Simulation summary

r²SCAN+rVV10 gives V_{Fe}^{0} in FeNbF6 (iron niobium fluoride) (Fm-3m, No. 225) (32-atom supercell, referenced to the pure elements) (remark: doubtful: the run may have ended in a false, metastable or unconverged electronic or spin state) an energy of formation of -0.6 eV.
HISS predicts that the (010) surface plane of Mg4La2PtPd intermetallic (Amm2, No. 38) (6.4 Å slab) (remark: doubtful: it includes the strain energy of another functional's geometry) has a γ_surf of 1.0 J/m2.
HSE gives Pt3AuZn2 intermetallic (P4/mmm, No. 123) an average DOS within approximately ±0.4 eV of the Fermi level of 0.256 states/eV per atom.
r²SCAN gives Hf substituting for Ca in Sr3CaZn4 (P4/mmm) (1 in 4) a length of lattice vector a of 3.787 Å, a c of 15.27 Å, a mean distance between the dopant and its 8 nearest neighbours of 2.834 Å and a relative change in volume per atom of -2.389 %.
r²SCAN gives Ni_{Rh} in RhBiS (rhodium bismuth sulfide) (P213, No. 198) (dopant: Ni, 12.5%) a length of lattice vector a of 6.174 Å, a mean distance between the dopant and its 6 nearest neighbours of 2.531 Å and a relative change in volume per atom of -0.541 %.
r²SCAN gives Ti2Mo2Rh intermetallic (I4/mmm, No. 139) an average DOS within approximately ±0.4 eV of the Fermi level of 0.485 states/eV per atom.
r²SCAN predicts that the (110) surface plane of Hf2MnIr intermetallic (P4/mmm, No. 123) (9.0 Å slab) has a nearest-neighbor distance averaged over all atoms of 2.740 Å, a slab thickness d between the centres of the outermost atoms of 6.968 Å and a min. internuclear distance of 2.683 Å.
LDA gives PbBrI (Pnma, No. 62) a computed smallest valence-to-conduction band gap at the same k-point of 2.499 eV.